| Formula | Symmetry | Theory | Result |
|---|---|---|---|
| In4IrEu | No. 63 | r2SCAN meta-GGA | Im ε_inter at ħω = 0.5 eV 103; Im ε_inter at ħω = 0.75 eV 60; Im ε_inter at ħω = 1 eV 42; Im ε_inter at ħω = 1.25 eV 32; Im ε_inter at ħω = 1.5 eV 25; Im ε_inter at ħω = 2 eV 18 |
| Zr6CuN4 | No. 63 | r2SCAN meta-GGA | formation enthalpy -1.50 eV atom⁻¹ |
| Ga2Zn2ZrSc | No. 164 | r2SCAN meta-GGA | ρλ product along the least favorable axis 26.0 ×10⁻¹⁶ Ω m² |
| NpCrOS2 | No. 12 | r2SCAN meta-GGA | modulus of the Np atomic spin moment with SO coupling 3.12 μB; net spin magnetic moment including spin–orbit interaction 3.87 μB per formula unit |